compound & case & method & remark & result \\
\hline
a-HfO2 with an OH site density of 6.7 sites/nm² & H2 adsorbed on a full inhibitor layer of butylphosphonic acid (bound by BuPO3H2 + OH* → PC4H10O3* + H2O; 3.3 per nm²), 1.19 nm² supercell, gas pressure 10 Pa & transition-state theory on ωB97M-V//r2SCAN+rVV10 & r2SCAN+rVV10 missed its lab check on layers' densities and losses; one patch of a glass that a learned potential made & common logarithm of the fraction of sites occupied by the intact molecule at equilibrium at 250 °C, disregarding reactions -6.5 \\
a-SiO2 with an OH site density of 4.1 sites/nm² & tricarbonyl(1,3-cyclohexadiene)ruthenium adsorbed on a full inhibitor layer of trimethoxy(propyl)silane (bound by Si(nPr)(OMe)3 + H* → SiC5H13O2* + CH4O; 2.8 per nm²), 1.45 nm² supercell, gas pressure 10 Pa & transition-state theory on ωB97M-V//r2SCAN+rVV10 & not checked against measurements; one patch of a glass that a learned potential made; the slab has a lower form; with estimated vibrations & common logarithm of the fraction of sites occupied by the intact molecule at equilibrium at 250 °C, disregarding reactions -8.7 \\
a-TiO2 with an OH site density of 4.1 sites/nm² & HfCl4 adsorbed on a full inhibitor layer of pyridine (bound by pyridine + H* → C5H6N*; 1.4 per nm²), less one molecule per cell,, 1.46 nm² supercell, gas pressure 10 Pa & transition-state theory on rev-vdW-DF2//r2SCAN+rVV10 & not checked against measurements; one patch of a glass that a learned potential made; with estimated vibrations & common logarithm of the fraction of sites occupied by the intact molecule at equilibrium at 250 °C, disregarding reactions 0.0 \\
fluorine-functionalized amorphous Al2O3 at a coverage of 7.2 F/nm² & MoOCl4 adsorbed, 1.11 nm² supercell, gas pressure 10 Pa & transition-state theory on optB88-vdW//r2SCAN+rVV10 & not checked against measurements; includes a rearrangement of the surface; one patch of a glass that a learned potential made; the slab has a lower form & common logarithm of the fraction of sites occupied by the intact molecule at equilibrium at 250 °C, disregarding reactions -1.8 \\
amorphous Si3N4 surface with 4.3 NH2 nm⁻² and 4.3 NH nm⁻² & MoCl5 adsorbed on a full inhibitor layer of hexafluoroacetylacetone (enol) (bound by Hhfac + NH2* → C5HO2F6* + NH3; 1.7 per nm²), 1.16 nm² supercell, gas pressure 10 Pa & transition-state theory on rev-vdW-DF2//r2SCAN+rVV10 & not checked against measurements; one patch of a glass that a learned potential made; the slab has a lower form; with estimated vibrations & common logarithm of the fraction of sites occupied by the intact molecule at equilibrium at 400 °C, disregarding reactions -9.9 \\
pristine (100) surface of TiN & tetrakis(dimethylamido)hafnium adsorbed on a full inhibitor layer of butylphosphonic acid (bound by BuPO3H2 → PC4H10O3* + ½ H2; 5.6 per nm²), 1.78 nm² supercell, gas pressure 10 Pa & transition-state theory on optB88-vdW//r2SCAN+rVV10 & not checked against measurements; its electronic state is in doubt; with estimated vibrations & common logarithm of the fraction of sites occupied by the intact molecule at equilibrium at 250 °C, disregarding reactions -9.0 \\
clean (0001) surface of ruthenium & dichlorobis(cyclopentadienyl)hafnium adsorbed on a full inhibitor layer of bis(dimethylamino)dimethylsilane (bound by SiMe2(NMe2)2 → SiC6H17N2* + ½ H2; 1.9 per nm²), less one molecule per cell,, 1.57 nm² supercell, gas pressure 10 Pa & transition-state theory on optB88-vdW//r2SCAN+rVV10 & not checked against measurements; with estimated vibrations & common logarithm of the fraction of sites occupied by the intact molecule at equilibrium at 250 °C, disregarding reactions -1.9 \\
clean TiSi2(001) with the C54 structure & HfCl4 adsorbed on a full inhibitor layer of 3-hexyne (bound by hexyne → C6H9* + H*; 2.6 per nm²), 1.57 nm² supercell, gas pressure 10 Pa & transition-state theory on rev-vdW-DF2//r2SCAN+rVV10 & not checked against measurements; the slab has a lower form; with estimated vibrations & common logarithm of the fraction of sites occupied by the intact molecule at equilibrium at 250 °C, disregarding reactions -9.9 \\